Computed values

1. Pd3Zn [No. 221]: mTASK (remark: doubtful) near-Fermi-level density of states (DOS, window half-width ≈ 0.2 eV) 0.851 states/eV per atom, avg. Fermi velocity vF 3.617 10⁵ m/s
2. β-gallium telluride: HSE06+D3(BJ) lowest zone-centre optic mode frequency (negative when imaginary) 25.28 cm-1